Calculated properties

With DFT (r2SCAN), we obtain for Nb4MnSi3 (space group I4/mcm) a states at the Fermi level per eV per atom of its element (Nb 4d) of 0.40, a states at the Fermi level per eV per atom of its element (Mn 3d) of 0.48 and a states at the Fermi level per eV per atom of its element (Si 3p) of 0.075.

With DFT (r2SCAN), we obtain for Cu1 Ti1 Zn1 (space group P4/nmm) a states at the Fermi level per eV per atom of its element (Ti 3d) of 0.40, a states at the Fermi level per eV per atom of its element (Cu 3d) of 0.060 and a states at the Fermi level per eV per atom of its element (Zn 3d) of 0.005.

Calculations on Zn6Ga5 (space group C2/m) with DFT (r2SCAN) yield a states at the Fermi level per eV per atom of its element (Zn 3d) of 0.010, a states at the Fermi level per eV per atom of its element (Ga 4s) of 0.097 and a states at the Fermi level per eV per atom of its element (Ga 4p) of 0.30.

Calculations on Dy1 Ge1 Ti1 (space group P4/nmm) with DFT (r2SCAN) yield a states at the Fermi level per eV per atom of its element (Dy 5d) of 0.50, a states at the Fermi level per eV per atom of its element (Ti 3d) of 0.45, a states at the Fermi level per eV per atom of its element (Ge 4s) of 0.004 and a states at the Fermi level per eV per atom of its element (Ge 4p) of 0.097.